DFT results

formula; symmetry; functional; Ni–Zn nearest-neighbor distance [angstrom]; Ni–Ga nearest-neighbor distance [angstrom]; La–Ni nearest-neighbor distance [angstrom]
LaNi4ZnGa2; R-3m; DFT-r2SCAN; 2.34; 2.40; 3.01